formula & case & theory & remark & result \\
\hline
dried a-SiO$_{2}$ substrate with strained Si exposed at the surface and free OH at 1.4 groups/nm² & reaction SiHCl3 → SiHCl2* + Cl* (opening one of the surface's Si-O bonds), 1.45 nm² slab cell, gas phase at 10 Pa & transition-state theory on ωB97M-V//r2SCAN+rVV10 & r2SCAN+rVV10 missed its lab check on sticking probabilities; one patch of a glass that a learned potential made; the product can fall back, so it assumes a further step that takes 1 s; the slab has a lower form & log10 of the net turnover frequency in s⁻¹ at 150 °C, neglecting competing reactions 1.5; log10 of the net turnover frequency in s⁻¹ at 250 °C, neglecting competing reactions 0.1; log10 of the net turnover frequency in s⁻¹ at 350 °C, neglecting competing reactions -1.9; log10 of the net turnover frequency in s⁻¹ at 450 °C, neglecting competing reactions -3.4 \\
W(110) (clean surface) & reaction Hf(NMe2)4 → Hf(NMe2)3* + NMe2* (Hf(NMe2)4 = tetrakis(dimethylamido)hafnium) at a full inhibitor layer of butyl(dimethylamino)dimethylsilane (bound by SiMe2(nBu)(NMe2) → SiC8H20N* + ½ H2; 2.0 per nm²), 1.48 nm² slab cell, gas phase at 10 Pa & transition-state theory on optB88-vdW//r2SCAN+rVV10 & not checked against measurements; a product has no bond to the surface, and might desorb; the product can fall back, so it assumes a further step that takes 1 s; with estimated vibrations & log10 of the net turnover frequency in s⁻¹ at 150 °C, neglecting competing reactions -26.7; log10 of the net turnover frequency in s⁻¹ at 250 °C, neglecting competing reactions -24.7; log10 of the net turnover frequency in s⁻¹ at 350 °C, neglecting competing reactions -23.8 \\